Simulation summary

We ran r2SCAN on Nb5Ru4Si4 (space group I4/m) and found that its Nb 4d partial density of states at the Fermi level per eV per Nb atom is 0.57, its Ru 4d partial density of states at the Fermi level per eV per Ru atom is 0.55 and its Si 3p partial density of states at the Fermi level per eV per Si atom is 0.091.

When Cs3TiTe3 (space group C2/m) is calculated with r2SCAN+rVV10, the principal component of the electric field gradient at the titanium site is 5.86 ×10²¹ V/m², the EFG asymmetry parameter η at the Ti site is 0.83, the Ti NQCC (absolute value) is 35.0 MHz and the maximum titanium nuclear quadrupole resonance (NQR) frequency is 6.95 MHz.

We ran r2SCAN on Ta4ZnGeC2 (space group P-6m2) and found that its imaginary part of the interband dielectric function at 3 eV is 15 and its imaginary part of the interband dielectric function at 5 eV is 9.7.

When ScZnGa2 (space group Cmcm) is calculated with r2SCAN, the E_form is -0.43 eV atom⁻¹.

We ran r2SCAN on PuClF (space group P-6m2) and found that its E above hull is 26 meV/atom, its atomisation energy per atom is 4.81 eV atom⁻¹, its calculated density is 8.67 g/cm³ and its heat of formation with spin-orbit effects included is -2.920 eV atom⁻¹.

When Rb2UBr4F2 (space group C2/m) is calculated with r2SCAN+U shifted to the HSE06 gap, the static index of refraction (electronic only) is 1.69, the electronic dielectric constant is 2.84, the n at 589 nm is 1.71, the zero-frequency electronic birefringence Δn(0) is 0.103, the refractive-index anisotropy at 589 nm is 0.116 and the ν_d is 37.

When Sr2AuZn4Sn3 (space group P-4m2) is calculated with r2SCAN, the density of states at the Fermi level is 0.27 per eV per atom.

We ran r2SCAN+rVV10 on Ba4NpSe6 (space group R-3c) and found that its average volume per atom is 32.9 Å3/atom.

When Y6SiAs2S3 (space group C2/m) is calculated with r2SCAN, the L* (CIELAB colour) is 59, the colour parameter a* is 2, the CIE b* is -3 and the colour coordinate C* (CIELAB) is 3.

When Cs2(NH3)H2 (space group Cm) is calculated with r2SCAN, the first-neighbor distance r(N–H) is 1.02 Å, the H–H nearest-neighbor distance is 1.88 Å and the first-neighbor distance r(Cs–H) is 3.05 Å.

When BaAgAuGa2 (space group Imm2) is calculated with r2SCAN, the imaginary part of the interband dielectric function at 3 eV is 7.1 and the imaginary part of the interband dielectric function at 5 eV is 5.1.

We ran r2SCAN on YPt4 (space group Imma) and found that its unscreened free-electron (Drude) plasma energy is 4.30 eV, its smallest principal Drude plasma energy ħω_p is 2.82 eV, its lowest bulk plasmon energy is 12.10 eV, its localized surface plasmon resonance quality factor −ε_1/ε_2 at 633 nm is 0.22, its total solar absorptance of an opaque surface is 37 % and its visible light transmittance of a 10 nm film is 19 %.

When Au3Sn2Ge (space group Cmc21) is calculated with r2SCAN, the first-neighbor distance r(Au–Ge) is 2.52 Å and the first-neighbor distance r(Au–Sn) is 2.74 Å.

When LiBiBr4 (space group C2/m) is calculated with r2SCAN+rVV10 shifted to the HSE06 gap, the RI at 589 nm (vibration direction 41° from a) is 2.27, the refractive index at 589 nm for light polarized along b is 2.33 and the index of refraction at 589 nm for light polarized 12° from the c-axis is 2.39.

When Mg2Rh5B2Sb (space group P4/mbm) is calculated with r2SCAN, the Rh 4d partial density of states at the Fermi level per eV per Rh atom is 0.51, the B 2p partial density of states at the Fermi level per eV per B atom is 0.16, the Sb 5s partial density of states at the Fermi level per eV per Sb atom is 0.097 and the Sb 5p partial density of states at the Fermi level per eV per Sb atom is 0.27.

When Y4PtTeSe2 (space group P2/m) is calculated with r2SCAN+rVV10, the first-neighbor distance r(Y–Pt) is 2.81 Å, the first-neighbor distance r(Y–Se) is 2.85 Å and the first-neighbor distance r(Y–Te) is 3.02 Å.

When KTl2TbBr6 (space group R3) is calculated with r2SCAN+rVV10, the hole eff. mass (ab plane) is 4.4 m₀ and the hole effective mass along c is 12 m₀.

When ordered Cs0.8Rb0.2Br (space group Immm) is calculated with r2SCAN+rVV10, the principal component of the electric field gradient at the rubidium site is -1.38 ×10²¹ V/m², the EFG asymmetry parameter η at the Rb site is 0.79, the Rb NQCC (absolute value) is 4.44 MHz and the maximum rubidium nuclear quadrupole resonance (NQR) frequency is 2.44 MHz.

When Ba2SnS3F2 (space group Pnma) is calculated with r2SCAN, the average electron effective mass is 1.20 m₀.

When Pa2AgAl3 (space group P63/mmc) is calculated with r2SCAN, the net spin moment is 0.00 μB/atom.

We ran r2SCAN on LaNiHf2N4 (space group Cmcm) and found that its Bader partial charge averaged over La sites is 1.81 e, its Bader partial charge averaged over Ni sites is 0.50 e, its Bader partial charge averaged over Hf sites is 2.33 e and its Bader partial charge averaged over N sites is -1.74 e.

When BaAgCr2O8 (space group P-1) is calculated with r2SCAN, the Bader partial charge averaged over Ag sites is 1.19 e, the Bader partial charge averaged over Ba sites is 1.69 e, the Bader partial charge averaged over Cr sites is 2.15 e and the Bader partial charge averaged over O sites is -0.90 e.

When Fe2CrO5 (space group C2/c) is calculated with r2SCAN+U, the Bader partial charge averaged over Fe sites is 1.92 e, the Bader partial charge averaged over Cr sites is 2.10 e and the Bader partial charge averaged over O sites is -1.19 e.

When IrIn6 (space group P4/mmm) is calculated with r2SCAN, the imaginary part of the interband dielectric function at 0.5 eV is 91, the imaginary part of the interband dielectric function at 0.75 eV is 106, the imaginary part of the interband dielectric function at 1 eV is 81, the imaginary part of the interband dielectric function at 1.25 eV is 42, the imaginary part of the interband dielectric function at 1.5 eV is 34 and the imaginary part of the interband dielectric function at 2 eV is 23.